DFT results

Task: estimate the DFT (r2SCAN) result for HfMoCu in P4/nmm.
Answer: distance between nearest copper atoms 2.60 Å, distance between nearest molybdenum atoms 2.73 Å and closest Hf–Cu contact distance 2.75 Å

Task: estimate the DFT (r2SCAN) result for tetragonal BaAuAl2Sn in I4mm.
Answer: closest Au–Al contact distance 2.58 Å, closest Al–Sn contact distance 2.88 Å and closest Ba–Sn contact distance 3.47 Å

Task: estimate the r²SCAN+U result for CaPu(BO3)2 in R-3.
Answer: closest B–O contact distance 1.38 Å, closest Pu–O contact distance 2.26 Å and closest Ca–O contact distance 2.37 Å

Q: What does r²SCAN+rVV10 give for orthorhombic Ba2TaAs3 in Cmcm?
A: The closest Ta–As contact distance is 2.46 Å and the closest Ba–As contact distance is 3.31 Å.

Q: What does DFT (r2SCAN) give for MgPt7In2P2 in I4/mmm?
A: The closest Pt–P contact distance is 2.27 Å, the closest Mg–Pt contact distance is 2.73 Å and the closest Pt–In contact distance is 2.79 Å.

Q: What does DFT (r2SCAN) give for rhombohedral K3Na3Nb8O15(PO4)5 in R32?
A: The closest P–O contact distance is 1.50 Å, the closest Nb–O contact distance is 1.88 Å, the closest Na–O contact distance is 2.34 Å and the closest K–O contact distance is 2.82 Å.

Task: estimate the r²SCAN+rVV10 result for rhombohedral La8IrPt3Te4 in R-3m.
Answer: closest La–Ir contact distance 2.92 Å, closest La–Pt contact distance 2.97 Å and closest La–Te contact distance 3.30 Å

Q: What does DFT (r2SCAN) give for monoclinic PbCH5SBr3 in Pm?
A: The closest C–H contact distance is 1.09 Å, the closest H–S contact distance is 1.37 Å, the closest H–Br contact distance is 2.44 Å and the closest Pb–Br contact distance is 2.90 Å.